Calculated properties

Task: estimate the transition-state theory on rev-vdW-DF2 on r2SCAN+rVV10 geometries result for a lone Se atom on monolayer h-BN (free-standing) with an SW (5-7-7-5) defect (the two faces of the relaxed defect are inequivalent, one labelled upper) (remark: not checked against measurements; bonds of the sheet break open; new bonds form within the sheet; a lower site may be missing; the atom heals the defect; the atom probably desorbs more easily than it passes; rough, by a factor of ten or more; no tunnelling).
Answer: log10 k_pen (s⁻¹), from where it lands from above, 25 °C -49.1 and log10 k_pen (s⁻¹), from where it lands from above, 400 °C -15.0

Q: What does transition-state theory on HSE06-D3(BJ) on r2SCAN+rVV10 geometries give for one Cl atom on suspended h-BN monolayer with a four-atom hole around a removed N and its three neighbours, 6 rim dangling bonds each capped by one H (remark: not checked against measurements; the atom probably desorbs more easily than it passes; rough, by a factor of ten or more; no tunnelling)?
A: The log10 of the rate constant in s⁻¹ for crossing the barrier through the sheet from the landing site at 25 °C is -11.6 and the log10 of the rate constant in s⁻¹ for crossing the barrier through the sheet from the landing site at 400 °C is 1.3.